First-principles data

1. V₂U (Fd3̄m), +3% uniaxial strain along [001]: DFT-r2SCAN volume 16.2 Å³ per atom
2. Ba₄Ge₃O₁₀ (I4/mmm), on the lattice of Ba4Sn3O10: DFT-r2SCAN mean distance to the nearest neighbour 2.157 Å, mean distance from the Ge site to its 6 nearest neighbours 2.015 Å
3. Au₃Ni₃Mo₂ (Pmmn): MACE-MPA-0 (machine-learned potential) lowest optical phonon at the zone centre (negative if imaginary) 49.10 cm⁻¹
4. AgK₅O₂Se (P4/mmm), -1% uniaxial strain along [001]: PBEsol+D3 calculated band gap 1.61 eV